Task: estimate the HSE06 result for SrMgO₂ [No. 152] (remark: doubtful).
Answer: orientationally averaged effective hole mass (harmonic average) 3.154 m_e

Q: What does SCAN+rVV10 give for Na₂SnGeTe₄ [No. 42] (remark: doubtful)?
A: The orientationally averaged effective hole mass (harmonic average) is 0.579 m_e.

Task: estimate the r²SCAN+D4 result for Al6PAs5 [C222].
Answer: orientationally averaged effective hole mass (harmonic average) 0.282 m_e

Q: What does LMBJ give for Mg₅CdZn₂O₈ [No. 123]?
A: The orientationally averaged effective hole mass (harmonic average) is 0.727 m_e.

Task: estimate the WC result for LiCuInAlSe₄ [No. 82].
Answer: orientationally averaged effective hole mass (harmonic average) 0.544 m_e, maximum zone-centre vibrational frequency of the computational cell 402.8 cm^-1 and E_mix (ref. Cu₂InAlSe₄ and Li₂InAlSe₄, both I4̄) 7.402 meV/atom

Task: estimate the PBEsol result for strontium zinc oxysulfide (SrZnOS) [No. 186].
Answer: orientationally averaged effective hole mass (harmonic average) 0.560 m_e, Hill-averaged shear modulus G_H 32.16 GPa, Young's modulus (Voigt–Reuss–Hill average) 83.66 GPa, C11 120.6 GPa and C12 54.75 GPa

Task: estimate the TASK result for MgWO4 [Cmcm].
Answer: orientationally averaged effective hole mass (harmonic average) 1.453 m_e

Q: What does r²SCAN give for Rb3Cr3SeS5 [Cm]?
A: The orientationally averaged effective hole mass (harmonic average) is 2.544 m_e, the maximum zone-centre vibrational frequency of the computational cell is 326.0 cm^-1, the maximum spin magnetic moment on a single atom is 2.995 μB and the E_mix (ref. RbCrSe₂ and RbCrS₂, both R3m) is 3.218 meV/atom.

Task: estimate the PBEsol result for Cs₃SbTe₃ [No. 160].
Answer: orientationally averaged effective hole mass (harmonic average) 1.144 m_e, Hill-averaged shear modulus G_H 6.42 GPa, Young's modulus (Voigt–Reuss–Hill average) 16.20 GPa, C11 17.35 GPa and C12 5.14 GPa

Q: What does r²SCAN+D3(BJ)-ATM give for Na₆OTe₂ [No. 164] (remark: doubtful)?
A: The orientationally averaged effective hole mass (harmonic average) is 1.048 m_e.

Q: What does PBEsol give for LaSc2In2N5 [Imm2] (remark: doubtful)?
A: The orientationally averaged effective hole mass (harmonic average) is 0.531 m_e.

Q: What does MGGAC give for AgInZrSe₃ [No. 11]?
A: The orientationally averaged effective hole mass (harmonic average) is 0.431 m_e.